We ran LDA on Sn₄C₃Ge in P-4m2 and found that its D(E) averaged from about 0.2 eV below to about 0.2 eV above EF is 0.112 states/eV per atom.
When PbZnSSe in P-6m2 is calculated with rev-vdW-DF2 (remark: doubtful), the D(E) averaged from about 0.2 eV below to about 0.2 eV above EF is 0.306 states/eV per atom.